GaInS2Se in Cmc2_1, #36, -2.25% strain applied along the [010] axis
functional: DFT (LDA)
remark: without LO-TO splitting
highest optical phonon frequency at Γ: 384 cm⁻¹

ZrSr6O8 in Fm-3m, #225, +4.5% axial strain along [111] at fixed cross-section
functional: DFT-r2SCAN
remark: without LO-TO splitting
highest optical phonon frequency at Γ: 557 cm⁻¹

PtSi4C4Sn in P3m1, #156, +0.5% biaxial strain parallel to (11-20)
functional: DFT-r2SCAN
remark: without LO-TO splitting
highest optical phonon frequency at Γ: 904 cm⁻¹

Zn3LaCd2 in P6/mmm, #191
functional: DFT-PBEsol
remark: without LO-TO splitting
highest optical phonon frequency at Γ: 202 cm⁻¹

ZnHgCd2Te4 in P3m1, #156
functional: DFT-PBEsol
remark: without LO-TO splitting
highest optical phonon frequency at Γ: 178 cm⁻¹

AuIrLa in P-6m2, #187
functional: GAM
remark: doubtful: it relaxed to a cell whose proportions differ from the given one's by over 8%; without LO-TO splitting
highest optical phonon frequency at Γ: 137 cm⁻¹

Al2CuAuTe4 in I-42m, #121
functional: DFT-r2SCAN
remark: without LO-TO splitting
highest optical phonon frequency at Γ: 336 cm⁻¹

B4PAsSb2 in R3m, #160, +1% axial strain along [11-20] at fixed cross-section
functional: DFT-HSE06
remark: without LO-TO splitting
highest optical phonon frequency at Γ: 774 cm⁻¹

C in Fd-3m, #227
functional: DFT (LDA)
remark: without LO-TO splitting
highest optical phonon frequency at Γ: 1323 cm⁻¹
experiment: highest zone-centre phonon = 1332 cm⁻¹ (diamond, single crystal, Raman)

Mg2Ge2P3Sb in C2
functional: DFT-PBEsol
remark: without LO-TO splitting
highest optical phonon frequency at Γ: 370 cm⁻¹

Ba2Cu3Al in Cm
functional: DFT-PBEsol
remark: without LO-TO splitting
highest optical phonon frequency at Γ: 281 cm⁻¹

Al3Pd4La in R-3m, #166
functional: DFT-PBEsol
remark: without LO-TO splitting
highest optical phonon frequency at Γ: 335 cm⁻¹